At the DFT-r2SCAN level, NiCu2 in Cm, #8 shows a nearest-neighbour Ni–Ni distance of 2.44 Å and a nearest-neighbour Cu–Cu distance of 2.48 Å. According to DFT-r2SCAN, CrPd3Au4 in Immm has a Drude plasma frequency of 4.01 eV, a Fermi velocity v_F (rms) of 5.10 ×10⁵ m/s, a product of resistivity and mean free path of 17.2 ×10⁻¹⁶ Ω m², a smallest intraband plasma frequency of 3.73 eV, a maximum plasma frequency of 4.23 eV and an electrical resistivity times electron mean free path (ρ·λ) for transport along the best axis of 16.0 ×10⁻¹⁶ Ω m².